At the r2SCAN level, orthorhombic intermetallic Ti₂NbCo₃ [Imma, orthorhombic] shows a largest atomic moment of 1.52 μB, a magnetisation of 0.53 T, a size of the spin polarisation at Fermi level of 58 % and a lead of parallel spins over the best other order of 74 meV per magnetic atom. At the r2SCAN level, tetragonal Ba₈AgTa₇O₁₆N₈ [P4mm, tetragonal] (remark: the magnetic order is undecided) shows a largest atomic moment of 0.76 μB, a magnetisation of 0.00 T, a size of the spin polarisation at Fermi level of 0.00 % and a lead of parallel spins over the best other order of -3 meV per magnetic atom.